{"formula": "BaY2Ag3", "sg": "#123", "xc": "PET-OMat-S (machine-learned potential)", "formation enthalpy [eV/atom]": -0.29}
{"formula": "Co5Pt", "sg": "#65", "xc": "r²SCAN", "formation enthalpy [eV/atom]": -0.07}
{"formula": "Mg4NbS4O", "sg": "#8", "xc": "HSE06", "formation enthalpy [eV/atom]": -1.37}
{"formula": "YAgGa", "sg": "#194", "xc": "MS-PBEl", "formation enthalpy [eV/atom]": -0.59}
{"formula": "In2BiSbO8", "sg": "#71", "xc": "LDA", "formation enthalpy [eV/atom]": -1.68}
{"formula": "SrLaAgSe3", "sg": "#12", "xc": "PBEsol", "formation enthalpy [eV/atom]": -1.53}
{"formula": "Al3B2As4Sb", "sg": "#160", "xc": "PBEsol", "formation enthalpy [eV/atom]": 0.06}
{"formula": "BaAu2GeSe4", "sg": "#23", "xc": "LDA", "remark": "doubtful: it includes the strain energy of another functional's geometry", "formation enthalpy [eV/atom]": -0.62}
{"formula": "silver plumbite (Ag2PbO2)", "sg": "#15", "xc": "PBEsol", "formation enthalpy [eV/atom]": -0.53}
{"formula": "Sr2Mg2ZnAg3Si4", "sg": "#8", "xc": "r²SCAN", "remark": "doubtful: it includes the strain energy of another functional's geometry", "formation enthalpy [eV/atom]": -0.23}
{"formula": "Li2LaInO4", "sg": "#121", "xc": "r²SCAN", "formation enthalpy [eV/atom]": -2.45}
{"formula": "Au3NbSe2Te2", "sg": "Cmm2", "xc": "r²SCAN", "formation enthalpy [eV/atom]": -0.36}
{"formula": "RuPtAl2", "sg": "#123", "xc": "N12", "formation enthalpy [eV/atom]": -0.91}
{"formula": "LiTiRhSi", "sg": "#216", "xc": "rSCAN", "formation enthalpy [eV/atom]": -0.82}
{"formula": "PtZn2Ge", "sg": "#194", "xc": "HSE06", "formation enthalpy [eV/atom]": -0.36}
{"formula": "Y4AuZn", "sg": "#123", "xc": "HSE06", "formation enthalpy [eV/atom]": -0.41}
{"formula": "Ca2TiSnO6", "sg": "#225", "xc": "mBEEF", "formation enthalpy [eV/atom]": -2.86}
{"formula": "Ta3WMo2", "sg": "#123", "xc": "MS-B86bl", "formation enthalpy [eV/atom]": -0.16}
{"formula": "Pt4SiP", "sg": "R-3m", "xc": "r2SCAN+SOC", "formation enthalpy [eV/atom]": -0.47}
{"formula": "Cs2Mg4Se3S", "sg": "Amm2", "xc": "HSE06", "formation enthalpy [eV/atom]": -1.04}
{"formula": "ZrAgIn", "sg": "#194", "xc": "SevenNet-l3i5 (machine-learned potential)", "formation enthalpy [eV/atom]": -0.24}
{"formula": "Ba2Nb2O7", "sg": "#12", "xc": "HSE06", "formation enthalpy [eV/atom]": -2.96}
{"formula": "MgCdSSe", "sg": "#123", "xc": "LDA", "formation enthalpy [eV/atom]": -0.95}
{"formula": "CsK2LiCl4", "sg": "#65", "xc": "HSE06", "formation enthalpy [eV/atom]": -1.96}